Computed values

LDA run on Ti8Si7Ge (P2/m), neutral V_Ti (site 2 of 4), relative to the pure elements, supercell of 32 atoms (remark: doubtful: it includes the strain energy of another functional's geometry) finished: formation energy = 1.91 eV